DFT results

formula & symmetry & system & functional & average distance between the defect Si atom and 2 neighboring O atoms [Å] & total spin moment m$_{spin}$ [μB] \\
\hline
monoclinic HfO$_2$ & P2$_1$/c, #14 & pair made of a vacancy on the Hf sublattice and Si replacing Hf, q = -4, point group C1 & r2SCAN & 1.579 & 0 \\